Simulation summary

Calculations on the reaction Ru(tmm)(CO)3 → Ru(tmm)(CO)2* + CO* (Ru(tmm)(CO)3 = tricarbonyl(trimethylenemethane)ruthenium) at a full inhibitor layer of trimethoxy(propyl)silane (bound by Si(nPr)(OMe)3 → SiC6H15O3* + ½ H2; 1.8 per nm²), less one molecule per cell, on bare Pt(111) (1.67 nm² cell, gas at 10 Pa) with transition-state theory on r²SCAN+rVV10 (remark: not checked against measurements; the product can fall back, so it assumes a further step that takes 1 s; with estimated vibrations) yield a log10 of the site-normalized net reaction rate in s⁻¹ at 150 °C, with competing channels neglected of 0.2, a log10 of the site-normalized net reaction rate in s⁻¹ at 250 °C, with competing channels neglected of 0.4 and a log10 of the site-normalized net reaction rate in s⁻¹ at 350 °C, with competing channels neglected of 0.6.